DFT results

Compound; Symmetry; System; Theory; Migration energy for vacancy-mediated Ag diffusion along the most favorable pathway [eV]
Ag₂CdSiS₄; Pmn2₁; ion: Ag, by: vacancy, directions: 1; r2SCAN (on a learned potential's structures, which DFT didn't relax again where its forces were small, with any size correction from that potential's own relaxations); 0.49